DFT results

crystal  space group  functional  result
KNa2Ag3Cl6  C2/m  r²SCAN+rVV10  potassium electric field gradient (V_zz) 0.58 ×10²¹ V/m²; asymmetry parameter of the electric field gradient at K 0.69; K NQCC (absolute value) 0.839 MHz; highest-frequency K NQR line 0.452 MHz; sodium electric field gradient (V_zz) 0.095 ×10²¹ V/m²; asymmetry parameter of the electric field gradient at Na 0.44
Pt4Sn  I4/m  r2SCAN  tin electric field gradient (V_zz) 1.74 ×10²¹ V/m²; asymmetry parameter of the electric field gradient at Sn 0.00
ZrNbAl4  F-43m  r2SCAN  zirconium electric field gradient (V_zz) 0.00 ×10²¹ V/m²; niobium electric field gradient (V_zz) 0.00 ×10²¹ V/m²; aluminum electric field gradient (V_zz) 0.32 ×10²¹ V/m²; asymmetry parameter of the electric field gradient at Al 0.00; Al NQCC (absolute value) 1.13 MHz; highest-frequency Al NQR line 0.339 MHz
Tl2CaBr8  C2/m  r²SCAN+rVV10  thallium electric field gradient (V_zz) -17.3 ×10²¹ V/m²; asymmetry parameter of the electric field gradient at Tl 0.32; calcium electric field gradient (V_zz) -0.50 ×10²¹ V/m²; asymmetry parameter of the electric field gradient at Ca 0.29; Ca NQCC (absolute value) 0.497 MHz; highest-frequency Ca NQR line 0.106 MHz